Computed values

We ran r2SCAN on HSE06 geometries on the Li–C complex (Li_Al–C_N) in aluminum nitride (AlN) (charge -2, spin 1/2, about C3v symmetry, nucleus: N with 3 Al at 1.82 to 1.83 Å and 1 Li at 1.99 Å, 3.33 Å from the atom with the most spin, mean of 3 alike) (remark: in a test radical the isotropic part was over 25% off the all-electron value) and found that its isotropic ¹⁴N hyperfine coupling a is 3.64 MHz and its axial ¹⁴N hyperfine coupling b (A∥ = a + 2b) is 1.13 MHz.
When the C–B complex (C_N–B_Si) in sinoite (disilicon dinitride oxide) (charge -1, spin 1/2, about C1 symmetry, nucleus: N with 3 Si at 1.72 to 1.73 Å, 2.83 Å from the atom with the most spin) is calculated with DD-PBE0 on HSE06 geometries, the isotropic ¹⁴N hyperfine coupling a is 7.87 MHz, the axial ¹⁴N hyperfine coupling b (A∥ = a + 2b) is 1.38 MHz, the quadrupole coupling eQVzz/h of ¹⁴N is -2.09 MHz and the net spin on the atom (in its Voronoi cell) is 0.026 electrons.
We ran PBEsol on HSE06 geometries on Fe on Ga's site next to interstitial N in wurtzite GaN in P63mc (charge +1, spin 5/2, about C1 symmetry, nucleus: N with 1 N at 1.25 Å, 2 Ga at 2.01 to 2.09 Å and 1 Fe at 2.03 Å, part of the defect, 2.03 Å from the atom with the most spin) (remark: a state with opposed spins is lower; not HSE06's ground state) and found that its isotropic ¹⁴N hyperfine coupling a is 2.58 MHz, its axial ¹⁴N hyperfine coupling b (A∥ = a + 2b) is 2.85 MHz, its quadrupole coupling eQVzz/h of ¹⁴N is -0.72 MHz and its net spin on the atom (in its Voronoi cell) is 0.239 electrons.
When the O–C complex (O_N–C_B) in c-boron nitride (charge +1, spin 1/2, about C3v symmetry, nucleus: N with 4 B at 1.54 to 1.56 Å, 3.72 Å from the atom with the most spin, mean of 3 alike) is calculated with DD-PBE0 on HSE06 geometries, the isotropic ¹⁴N hyperfine coupling a is 4.17 MHz, the axial ¹⁴N hyperfine coupling b (A∥ = a + 2b) is 0.47 MHz, the quadrupole coupling eQVzz/h of ¹⁴N is 0.10 MHz and the net spin on the atom (in its Voronoi cell) is 0.007 electrons.